Computed values

Compound  Space group  Theory  Result
Li3AlGa2O6  C2/m  DFT-PBEsol  average nearest-neighbor distance around Ga (CN = 6) 2.028 Å; average nearest-neighbor distance around Al (CN = 6) 1.972 Å
Ga2Sc3InN6  Cm  DFT-PBEsol  average nearest-neighbor distance around Ga (CN = 6) 2.184 Å
Y3Ga2InN6  Cm  DFT-PBEsol  average nearest-neighbor distance around Ga (CN = 6) 2.267 Å